First-principles data

Compound  System  Theory  Remark  Reaction energy of ligand uptake [eV]
SnF4(001)  reaction SnI* + F* + SiI4(g) → SnI2* + SiFI3(g) at a top Sn atom (originally bonded to 6 F), 1.65 nm² cell  HSE06-D3(BJ)//r²SCAN+rVV10  not checked against measurements; a state may be metastable  0.06
clean (111) surface of Cu<sub>2</sub>O  reaction CuCl(py)* + pyridine(g) → CuCl(py)2* (py = pyridine) at a top Cu atom (originally bonded to 1 O), 1.24 nm² surface cell  r²SCAN+rVV10  not checked against measurements; another spin state is close in energy; crowded by its periodic images; its electronic state is in doubt  -1.24
(010) surface of YF<sub>3</sub>  reaction YI* + F* + SiI4(g) → YI2* + SiFI3(g) at a top Y atom (originally bonded to 8 F), 1.66 nm² surface cell  r²SCAN+rVV10  not checked against measurements  -0.38
clean (100) surface of MgO  reaction MgCl2* + THF(g) → MgCl2(THF)* at a top Mg atom (originally bonded to 5 O), 1.41 nm² surface cell  ωB97M-V//r²SCAN+rVV10  not checked against measurements; a state may be metastable  -1.23
(10-10) surface of LaCl<sub>3</sub>  reaction La* + Cl* + HBr(g) → LaBr* + HCl(g) at a top La atom (originally bonded to 8 Cl), 1.96 nm² surface cell  HSE06-D3(BJ)//r²SCAN+rVV10  not checked against measurements  -0.14
GaN (0001) slab carrying 0.75 Cl per top Ga  reaction Ga(acnac)* + Cl* + Hacnac(g) → Ga(acnac)2* + HCl(g) (acnac = 4-iminopent-2-en-2-olate) at a top Ga atom (originally bonded to 3 N and 2 Cl), 1.05 nm² surface cell  r²SCAN+rVV10  not checked against measurements; a state is an ion pair, not a neutral adsorbed molecule; a state may be metastable; crowded by its periodic images; the polar slab has an unscreened field  2.52
(100) surface of LiF  reaction Li* + F* + CH3SH(g) → Li(SCH3)* + HF(g) at a top Li atom (originally bonded to 5 F), 1.18 nm² surface cell  HSE06-D3(BJ)//r²SCAN+rVV10  not checked against measurements  1.22
(110) surface of CuCl  reaction Cu(CO)* + CO(g) → Cu(CO)2* at a top Cu atom (originally bonded to 3 Cl), 1.60 nm² surface cell  RPBE//r²SCAN+rVV10  not checked against measurements; a state may be metastable; the whole slab distorted, so it may not be the real surface  -0.08
β-ZrF4(100) with one added ZrF4 unit  reaction Zr* + F* + iPrOH(g) → Zr(OiPr)* + HF(g) at the added Zr atom (originally bonded to 6 F), 1.54 nm² cell  HSE06-D3(BJ)//r²SCAN+rVV10  not checked against measurements  0.01
fluorinated monoclinic HfO2(-111), with 18.3 F per nm²  reaction Hf* + TMEDA(g) → Hf(TMEDA)* (TMEDA = tetramethylethylenediamine) at a top Hf atom (originally bonded to 6 F; already out on the surface, 6.3 Å from its lattice site), in a rebuilt form of the surface, 1.31 nm² cell  rev-vdW-DF2//r²SCAN+rVV10  not checked against measurements; the surface has many rebuilt forms, and lower ones may exist; the surface is metastable, as it has a lower form  -2.40
fivefold site of GaF<sub>3</sub>(01-12)  reaction GaH2* + F* + SiH4(g) → GaH3* + SiH3F(g) at a top Ga atom (originally bonded to 5 F), 2.01 nm² surface cell  rev-vdW-DF2//r²SCAN+rVV10  not checked against measurements; a state may be metastable  0.03
(10-14) surface of MnCl<sub>2</sub>  reaction MnI* + Cl* + HI(g) → MnI2* + HCl(g) at a top Mn atom (originally bonded to 5 Cl), 1.58 nm² surface cell  HSE06-D3(BJ)//r²SCAN+rVV10  not checked against measurements  -0.24